First-principles data

We ran r²SCAN+rVV10 on KTlBr4(121) surface [Pnna] and found that its γ_surf is 0.18 J/m^2.
We ran r²SCAN on Y2FeRu(211) surface [I4/mmm] and found that its γ_surf is 1.25 J/m^2.
We ran r²SCAN+rVV10 on MgAl2(CN2)4(12-32) surface [R-3m] (remark: perhaps lowered by a distortion) and found that its γ_surf is 0.68 J/m^2.
When ScMo2N3(10-10) surface [P63/mmc] is calculated with r²SCAN, the γ_surf is 1.36 J/m^2.
When diniobium trioxide(110) surface [C2/c] is calculated with r²SCAN, the γ_surf is 1.28 J/m^2.
When Mg3In4Te9(10-3) surface [C2] is calculated with r²SCAN+rVV10, the γ_surf is 0.48 J/m^2.
When the (30-32) surface of DyPtAu [P-62m] is calculated with r²SCAN, the γ_surf is 1.22 J/m^2.
When Li2RuNbO6(110) surface [P2/c] is calculated with r²SCAN, the γ_surf is 0.80 J/m^2.
We ran GGA-PBEsol on VFe(213) surface [I4/mcm] and found that its γ_surf is 2.60 J/m^2.
We ran GGA-PBEsol on Ba4Tc3O12(0001) surface [R-3m] and found that its γ_surf is 0.47 J/m^2.
When MgBeTe2(110) surface [I-42d] is calculated with r²SCAN+rVV10, the γ_surf is 0.49 J/m^2.
When RuGe2(10-1) surface [C2/m] is calculated with r²SCAN, the γ_surf is 1.11 J/m^2.
When Mn2RuO6(100) surface [P42/mnm] is calculated with r²SCAN, the γ_surf is 1.42 J/m^2.
We ran r²SCAN on Bi3TaO8(1-11) surface [P-1] and found that its γ_surf is 0.75 J/m^2.
When Ag3Ni2O6(11-22) surface [P63/mcm] is calculated with r²SCAN (remark: perhaps lowered by a distortion), the γ_surf is 0.67 J/m^2.
We ran r²SCAN+rVV10 on the (130) surface of CrSCl [I41/a] and found that its γ_surf is 0.71 J/m^2.
When the (20-21) surface of ScBeCF [P63mc] is calculated with r²SCAN (remark: may be polar), the γ_surf is 1.53 J/m^2.
We ran r²SCAN on the (11-22) surface of NbMn2 [P63/mmc] and found that its γ_surf is 2.28 J/m^2.
When the (221) surface of In5SnBi3 [P-43m] is calculated with r²SCAN+rVV10, the γ_surf is 0.50 J/m^2.
We ran r²SCAN on the (001) surface of Ta24Os5Au3 [C222] and found that its γ_surf is 2.88 J/m^2.
When the (011) surface of MgAl2Se4 [Pnma] is calculated with r²SCAN+rVV10, the γ_surf is 0.65 J/m^2.
We ran r²SCAN on the (112) surface of Ca4P2Te [I-42d] and found that its γ_surf is 0.76 J/m^2.
When the (10-13) surface of Ca5P3 [P63/mcm] is calculated with r²SCAN+rVV10, the γ_surf is 0.87 J/m^2.
We ran r²SCAN on MgScHfTiO6(10-14) surface [R3] and found that its γ_surf is 1.42 J/m^2.
We ran r²SCAN on Zr4Ru(100) surface [I4/m] and found that its γ_surf is 1.77 J/m^2.
We ran r²SCAN on Mn2SiO5(10-1) surface [C2/c] and found that its γ_surf is 1.11 J/m^2.
We ran r²SCAN on the (10-13) surface of BaSrRuNbO6 [P63/mmc] and found that its γ_surf is 1.38 J/m^2.
When caesium silver indium chloride double perovskite(110) surface [Fm-3m] is calculated with r²SCAN, the γ_surf is 0.23 J/m^2.
When Ti2Mn2FeAl(100) surface [Cmcm] is calculated with r²SCAN, the γ_surf is 1.99 J/m^2.
When LuInF6(100) surface [Fm-3m] is calculated with r²SCAN (remark: may be polar), the γ_surf is 1.58 J/m^2.
We ran r²SCAN on the (101) surface of MgGa2S4 [I-4] (remark: may be polar) and found that its γ_surf is 0.61 J/m^2.
When ordered CuI0.75Br0.25(10-1) surface [Pm] is calculated with r²SCAN, the γ_surf is 0.06 J/m^2.